{"compound": "Co(0001) on Li2O(110) (antifluorite structure)", "method": "r²SCAN+rVV10", "remark": "this method failed a lab check: a work of adhesion's change between two substrates", "ideal work of separation [J m⁻²]": 1.21, "min(W_sep, 2γ_metal) [J m⁻²]": 1.21, "contact angle θ [degrees]": 122}
{"compound": "crystalline NbTc on amorphous HfO2 with 7 O/nm² between them", "method": "r²SCAN with HSE06 band edges", "remark": "a learned potential made the glass; doubtful", "p-SBH [eV]": 3.626}